DFT results

Task: estimate the DFT-r2SCAN result for Ga-doped wurtzite Al0.67Sc0.33N with Ga on 25% of cation sites (zero stress, one Al20Sc16Ga12N48 special quasirandom structure (SQS)).
Answer: unit-cell edge length a 3.277 Å and c lattice parameter 5.095 Å

Q: What does PBE0-D3(BJ)//ωB97X-D3(BJ) give for gaseous ZrH2F (name: fluorodihydridozirconium) (remark: not checked against measurements)?
A: The vertical ionization potential is 7.86 eV, the IE_ad is 7.54 eV and the vertical first electron affinity is 0.59 eV.

Task: estimate the ωB97M-V/C-PCM//B3LYP-D4 result for the formation of CH3COOH and Si(OH)(GeH3)(SiH3)(OSiH3) from CH3C(O)OOH and Si(OH)(GeH3)(SiH3)2 in aqueous solution (1 mol dm⁻³ in pure water, undissociated forms, no explicit solvent) (remark: checked against only a few measurements).
Answer: change in Gibbs energy on reaction at 25 °C -522.3 kJ mol⁻¹

Task: estimate the DFT-HSE06 result for a dangling-bond center on nitrogen bonded to two silicon atoms in the interfacial region of SiO2 on Si3N4 (d_int = 6.0 Å (in a-Si3N4, from interface #2)) (remark: one site in one model; the glass itself may hold the carrier; this method missed its lab check).
Answer: E_t − E_v (+1/0), a-Si3N4 0.17 eV

Q: What does scalar-relativistic r²SCAN give for the Co–Ta pair (neutral atoms, isolated) (lowest electronic state obtained, classical binary collision, repulsive part of the potential only, energy in the centre-of-mass frame) (remark: not checked against measurements)?
A: The MTCS at 100 eV is 3.85 Å², the MTCS at 300 eV is 2.58 Å², the MTCS at 1000 eV is 1.53 Å² and the MTCS at 3000 eV is 0.859 Å².

Task: estimate the rev-vdW-DF2 result for WF6 adsorbed on bare Co(0001) (coverage 1.19 per nm², intact) (remark: partly dissociated, with a bond stretched by over 18%).
Answer: shortest bond from adsorbate W to surface Co 2.28 Å

Task: estimate the scalar-relativistic CCSD(T) result for an isolated pair of neutral Ar and I atoms (lowest electronic state found, head-on collision, by centre-of-mass energy) (remark: not checked against measurements).
Answer: r_min(E = 1 eV) 2.520 Å, r_min(E = 3 eV) 2.201 Å, r_min(E = 10 eV) 1.832 Å, r_min(E = 30 eV) 1.494 Å, r_min(E = 100 eV) 1.164 Å and r_min(E = 300 eV) 0.864 Å

Q: What does ωB97M-V//r²SCAN+rVV10 give for the reaction Hf(hfac)* + Cl* + Hhfac(g) → Hf(hfac)2* + HCl(g) at a top Hf atom (originally bonded to 4 O and 3 Cl) on chlorinated monoclinic HfO2(-111), with 9.2 Cl per nm² (1.31 nm² cell) (remark: not checked against measurements; includes the strain of a crowded layer; may include a rearrangement of the surface)?
A: The reaction energy of the ligand's uptake is -0.58 eV.